Computed values

When tetragonal LiLaMo2O8 (space group I-4, no. 82) (at 2 GPa) is calculated with PBEsol, the relative volume change is -2.725 %.